Computed values

According to transition-state theory on optB88-vdW//r2SCAN+rVV10 (no better than guessing on published processes), the initial uptake of RuO4 after the inhibitor ethanethiol (100 Pa; a full layer wherever it stays) on clean TiN(100) vs. amorphous Si3N4 (4.3 NH2/nm², 4.3 NH/nm²) (precursor pressure at the surface 10 Pa) (remark: r2SCAN+rVV10 missed its lab check on sticking probabilities; first steps on ideal surfaces, not a film's selectivity; one patch of a glass that a learned potential made; the slab has a lower form; this approach missed its lab check on selectivity; uptake on TiN(100) is rough) has a lg of the uptake rate on TiN(100) relative to that on Si3N4, at 150 °C of 7.9 and a lg of the uptake rate on TiN(100) relative to that on Si3N4, at 250 °C of 7.3.